Computed values

Formula & Space group & Case & Functional & Remark & Result \\
\hline
attack of the HO2⁻ anion on the Si-N bond of the silicon nitride model cluster Si(NHSiH3)2(NH2)-NH2 in aqueous solution, cleaving it with the O-O bond of the anion preserved & - & 3 further explicit waters, etchant at 1 mol/L, associative path & LC-ωPBE-D3(BJ)/SMD//B3LYP-D4 & this method missed its lab check & ΔG of the reactant complex vs. separated reactants (25 °C) 20.8 kJ/mol; Gibbs free energy of the first transition state (Si-O bond formation) relative to the separated reactants at 25 °C 37.9 kJ/mol; Gibbs energy change from the separated reactants to the first intermediate (adduct) at 25 °C 25.0 kJ/mol; Gibbs energy ΔG of transition state 2 (transfer of hydrogen) relative to the infinitely separated reactants at 25 °C 34.6 kJ/mol; G_rel of intermediate 2 (adduct, 25 °C, reference: reactants at infinite separation) 14.5 kJ/mol; Gibbs free energy of the third intermediate (adduct) relative to the separated reactants at 25 °C 18.9 kJ/mol \\
AlN(10-10), with one NH2 on each top Al and one H on each top N & - & band of the N-H stretch of NH bonded to three Al (one mode per cell) at the reacting site after the step N-H* + N-Hf(NH2)3* → (N)2Hf(NH2)2* + NH3 (earlier: HfCl4 binds at N-H and loses Cl as HCl, then NH3 replaces the grafted group's Cl with NH2, releasing HCl (three times)), 0.9 nm² cell & GGA-PBEsol & not checked against measurements; the product may have lower forms; rough, from few k-points & I_IR per cell (in-plane, x + y) 41 km/mol \\
aqueous reaction Si(NHSiH3)F2-NHSiH3 + H3PO4 + H3O⁺ (Si–N cleavage, silicon nitride cluster model) & - & 3 further explicit waters, etchant at 1 mol/L, its parts already together, associative path & r²SCAN-D4/SMD//B3LYP-D4 & this method missed its lab check; the vibrations don't confirm a saddle & G_rel(TS2) at 25 °C (Si–N bond rupture, isolated reactants = 0) 13.3 kJ/mol \\
gaseous Si(CF3)3 & - & name: tris(trifluoromethyl)silicon & G0W0@ωB97X-D3(BJ)//ωB97X-D3(BJ) & not checked against measurements & IE of occupied level 13, numbered from the top with degenerate levels merged 24.4 eV; IE of occupied level 14, numbered from the top with degenerate levels merged 38.6 eV; IE of occupied level 16, numbered from the top with degenerate levels merged 41.1 eV \\
(110)Si/SiO2 structure & - & Si atom (bonded to 1 O at 1.62 Å and 3 Si at 2.32 to 2.34 Å; bonded to the added O; 3.2 Å into the Si from the interface) at interstitial O (charge 0; 2.0 Å into the Si from the interface) in a stack & HSE06 ΔSCF & atoms' shifts narrowly missed their lab check; one small model of the interface; the frozen core made Si's shifts 12% too large in test molecules & defect-induced shift in the Si 2p binding energy of the same atom 0.70 eV \\
tetragonal SrTiO3 & - & Pd_Ti, charge -1, spin 1/2, about C1 symmetry, nucleus: O with 1 Ti at 1.88 Å, 1 Pd at 2.01 Å and 4 Sr at 2.67 to 2.86 Å, 2.01 Å from the atom with the most spin & HSE & some of the distortion may be the host's own & ¹⁷O isotropic hyperfine coupling constant -21.4 MHz; ¹⁷O dipolar hyperfine coupling T (A∥ = a_iso + 2T) -3.43 MHz; ¹⁷O quadrupole coupling constant -5.02 MHz; quadrupolar asymmetry parameter η_Q 0.01; Voronoi spin population of the atom 0.018 electrons; s-orbital spin population in the atom's PAW sphere 0.002 electrons \\
(Al, Cl)-codoped Pbcn Hf0.5Zr0.5O2 with 6.25% of the cations replaced by Al and 3.12% of the anions by Cl & - & stress-free, one quasi-random Hf15Zr15Al2O62Cl2 cell & r²SCAN+rVV10 & - & average Bader charge per Al atom 2.59 e; average Bader charge per Hf atom 2.73 e; average Bader charge per Zr atom 2.69 e; average Bader charge per O atom -1.37 e; average Bader charge per Cl atom -0.77 e \\
cubic La2O3 & - & Sb_La, on the 8a site with 6 O neighbours at a mean 2.45 Å & r²SCAN with HSE06 band edges & - & ZPL for capture of a valence-band hole (initial charge state -2) 3.58 eV; lattice relaxation energy for hole capture by the -2 charge state 1.06 eV; mean phonon energy E_ph for capture of a hole by the -2 charge state 40 meV; crossing-point barrier for nonradiative multiphonon hole capture by the center in charge state -2 1.49 eV; PL FWHM (300 K, hole capture, initial charge -2) 0.60 eV \\
B migration (inward) at ZrSi2(021) (Si termination) & - & axes c < a < b, 1.6 B atoms/nm², from its most stable site up to 2.58 Å deep to that 2.58 to 5.16 Å deep & RPBE + harmonic transition-state theory on rescaled rev-vdW-DF2 geometries and vibrations & not checked against measurements; metastable, as a structure with a displaced host atom lies lower; the saddle leads to a state with a displaced host atom & common logarithm of the first-order rate constant (s⁻¹) at 200 °C -0.6; common logarithm of the first-order rate constant (s⁻¹) at 300 °C 1.7; common logarithm of the first-order rate constant (s⁻¹) at 400 °C 3.3 \\
SiCl2(thf) → SiCl2 + thf in the gas phase & - & thf: tetrahydrofuran & CCSD(T)//ωB97X-D3(BJ) & not checked against measurements & energy required to break the bond at T = 0 K 0.82 eV \\
In-Zn-O in the amorphous phase (In:Zn at. ratio 2:1) & - & In atom (bonded to 6 O at 2.11 to 2.55 Å), defect-free, quenched sample 3 & r²SCAN with semicore states & such values missed their lab check, which had only other elements; a learned potential made the glass & ¹¹⁵In quadrupole coupling C_Q (eQV_zz/h) -235 MHz \\
α-cristobalite SiO2(101) slab bearing 4.9 single silanols (≡Si-OH) per square nanometer of surface & - & band of the bend of OH bonded to Si (mixed with the umbrella of CH3 bonded to Si; the higher in wavenumber of 2 such; one mode per cell) at the reacting site after the step O-H* + SiMe2(NMe2)2 → O-SiMe2(NMe2)* + HNMe2, 1.6 nm² cell & r²SCAN+rVV10 & such values missed their lab check in r2SCAN+rVV10; the product may have lower forms & harmonic frequency 1279 cm^-1 \\
amorphous Al2O3 surface model (OH coverage = 7.2 nm⁻²) & - & loss peak (mostly the bend of OH bonded to three Al) in the infrared difference spectrum (after less before, reacting groups only, field normal to the surface, 20 cm-1 line width) of the step O-H* + HfCl4 → O-HfCl3* + HCl, 1.1 nm² cell & r²SCAN+rVV10 & such values missed their lab check in r2SCAN+rVV10; one small patch, and a learned potential made the glass; other bonds also changed, which the equation doesn't show; the product may have lower forms & harmonic frequency 1132 cm^-1 \\
HfZrO4 & Pc, no. 7 & (v_O + v_O) complex, on the O site with 2 Hf + 1 Zr neighbours at a mean 2.11 Å and the O site with 2 Hf + 2 Zr neighbours at a mean 2.19 Å, net spin 0 μB at charge +2 and 1 μB at charge +1 & DD-r²SCAN & - & total mass-weighted distortion ΔQ (+2/+1) 3.72 amu^½ Å; max. atomic displacement, +2/+1 0.34 angstrom \\
the aqueous cleavage of the Ge-N bond of GeF3-NH2 (a cluster model of the oxidised surface of a nitride of Ge) by acid hydrolysis with H3O⁺ & - & 3 further explicit waters, etchant at 1 mol/L, associative path & ωB97M-V/SMD//B3LYP-D4 & this method missed its lab check & fourth-TS Gibbs energy measured from the separated reactants, Ge-N breaks and 2 H transfers, 25 °C 34.0 kJ/mol; Gibbs free energy change from the separated reactants to the product complex at 25 °C -65.7 kJ/mol \\
the product complex of the gas-phase abstraction CoCl2 + SiCl3 → CoCl + SiCl4 & - & triplet & ωB97X-D3(BJ) & - & entropy with respect to the infinitely separated reactants (298 K, 1 bar) -156.1 J/(mol K); Co···Cl separation in the additional bonding contact between the reactants 2.39 angstrom; Mayer bond index of the additional Co–Cl bond joining the two reactants 0.36; Co···Si separation in the additional bonding contact between the reactants 2.44 angstrom; Mayer bond index of the additional Co–Si bond joining the two reactants 0.37; Hirshfeld group charge Q of the atoms originating from the first reactant -0.24 e \\